Simulation summary

Task: estimate the r²SCAN result for the 99Ru Mössbauer effect in IrRuTi2 [P4/mmm].
Answer: δ(Ru) relative to metallic Ru 0.00 mm/s, quadrupole coupling eQV_zz at the Ru site 0.04 mm/s, Vzz at the Ru nucleus 0.56 ×10²¹ V/m² and asymmetry parameter of the electric field gradient at Ru 0.00

Q: What does r²SCAN give for the 99Ru Mössbauer effect in Ag3RuY4 [P4/mmm]?
A: The δ(Ru) relative to metallic Ru is -0.13 mm/s, the quadrupole coupling eQV_zz at the Ru site is 0.18 mm/s, the Vzz at the Ru nucleus is 2.37 ×10²¹ V/m² and the asymmetry parameter of the electric field gradient at Ru is 0.00.

Q: What does r²SCAN give for the 99Ru Mössbauer spectrum of Y2RuIr3Si4 [P-4m2]?
A: The δ(Ru) relative to metallic Ru is -0.31 mm/s, the quadrupole coupling eQV_zz at the Ru site is 0.61 mm/s, the Vzz at the Ru nucleus is 7.86 ×10²¹ V/m² and the asymmetry parameter of the electric field gradient at Ru is 0.00.

Task: estimate the r²SCAN result for the 99Ru Mössbauer effect in O6RuSr2Ti [I4/m].
Answer: δ(Ru) relative to metallic Ru -0.20 mm/s

Q: What does r²SCAN give for the 99Ru Mössbauer effect in Hf6RuZn [I4/mmm]?
A: The δ(Ru) relative to metallic Ru is 0.15 mm/s, the quadrupole coupling eQV_zz at the Ru site is -0.14 mm/s, the Vzz at the Ru nucleus is -1.86 ×10²¹ V/m² and the asymmetry parameter of the electric field gradient at Ru is 0.00.

Task: estimate the r²SCAN result for the 99Ru Mössbauer effect in Ga3Pt2RuSc3 [P-62m].
Answer: δ(Ru) relative to metallic Ru -0.37 mm/s, quadrupole coupling eQV_zz at the Ru site 0.84 mm/s, Vzz at the Ru nucleus 10.8 ×10²¹ V/m² and asymmetry parameter of the electric field gradient at Ru 0.00

Q: What does r²SCAN give for the 99Ru Mössbauer spectrum of CaRu2GaP [I4mm]?
A: The δ(Ru) relative to metallic Ru is -0.42 mm/s, the quadrupole coupling eQV_zz at the Ru site is 0.69 mm/s, the Vzz at the Ru nucleus is 8.88 ×10²¹ V/m² and the asymmetry parameter of the electric field gradient at Ru is 0.22.

Task: estimate the r²SCAN result for the 99Ru Mössbauer spectrum of Ce4RuPt3 [Pmm2].
Answer: δ(Ru) relative to metallic Ru -0.17 mm/s, quadrupole coupling eQV_zz at the Ru site 0.72 mm/s, Vzz at the Ru nucleus 9.32 ×10²¹ V/m² and asymmetry parameter of the electric field gradient at Ru 0.81

Q: What does r²SCAN give for the 99Ru Mössbauer spectrum of Nb2RuB2 [P4/mbm]?
A: The δ(Ru) relative to metallic Ru is -0.02 mm/s, the quadrupole coupling eQV_zz at the Ru site is 0.11 mm/s, the Vzz at the Ru nucleus is 1.42 ×10²¹ V/m² and the asymmetry parameter of the electric field gradient at Ru is 0.00.

Q: What does r²SCAN give for the 99Ru Mössbauer effect in BaGa2InRu [P4/mmm]?
A: The δ(Ru) relative to metallic Ru is -0.33 mm/s, the quadrupole coupling eQV_zz at the Ru site is 0.03 mm/s, the Vzz at the Ru nucleus is 0.41 ×10²¹ V/m² and the asymmetry parameter of the electric field gradient at Ru is 0.00.

Q: What does r²SCAN give for the 99Ru Mössbauer effect in NaO3RbRu [C2/c]?
A: The δ(Ru) relative to metallic Ru is -0.23 mm/s, the quadrupole coupling eQV_zz at the Ru site is -2.31 mm/s, the Vzz at the Ru nucleus is -29.9 ×10²¹ V/m² and the asymmetry parameter of the electric field gradient at Ru is 0.16.

Task: estimate the r2SCAN+rVV10 result for the 99Ru Mössbauer effect in Br8Hg2RbRu [P-1].
Answer: δ(Ru) relative to metallic Ru -0.65 mm/s, quadrupole coupling eQV_zz at the Ru site -1.38 mm/s, Vzz at the Ru nucleus -17.8 ×10²¹ V/m² and asymmetry parameter of the electric field gradient at Ru 0.23

Q: What does r²SCAN give for the 99Ru Mössbauer effect in Mn8Mo3Ru [P3m1]?
A: The δ(Ru) relative to metallic Ru is -0.16 mm/s, the quadrupole coupling eQV_zz at the Ru site is -0.11 mm/s, the Vzz at the Ru nucleus is -1.40 ×10²¹ V/m² and the asymmetry parameter of the electric field gradient at Ru is 0.15.

Q: What does r²SCAN give for the 99Ru Mössbauer effect in PtRuZr6 [I4/mmm]?
A: The δ(Ru) relative to metallic Ru is 0.02 mm/s, the quadrupole coupling eQV_zz at the Ru site is -0.56 mm/s, the Vzz at the Ru nucleus is -7.20 ×10²¹ V/m² and the asymmetry parameter of the electric field gradient at Ru is 0.00.

Q: What does r²SCAN give for the 99Ru Mössbauer effect in Ru2ScZr [Fm-3m]?
A: The δ(Ru) relative to metallic Ru is -0.08 mm/s and the quadrupole coupling eQV_zz at the Ru site is 0.00 mm/s.

Q: What does r²SCAN give for the 99Ru Mössbauer spectrum of Mg3RuRh2Sn3 [P-62m]?
A: The δ(Ru) relative to metallic Ru is -0.53 mm/s, the quadrupole coupling eQV_zz at the Ru site is 0.72 mm/s, the Vzz at the Ru nucleus is 9.33 ×10²¹ V/m² and the asymmetry parameter of the electric field gradient at Ru is 0.00.